rVV10 predicts that a neutral $\mathrm{V_{La}}$ center in LaHCl$_2$ (P6$_3$/mmc) (supercell of 32 atoms) has a calculated HOMO-LUMO gap of 1.192 eV.

DSH gives a vanadium-for-Ag substitution in α-AlAgO$_2$ (substituted fraction x = 1/7) a calculated HOMO-LUMO gap of 1.211 eV, a M$_{tot}$ per cell of 4 Bohr magnetons and a largest atomic spin magnetic moment of 2.885 Bohr magnetons.

r2SCAN predicts that a 2D slab of ReZrS$_4$ has a calculated HOMO-LUMO gap of 0.000 eV.

r2SCAN predicts that Bi2Sb2Te3 (R-3m) has a calculated HOMO-LUMO gap of 0.000 eV.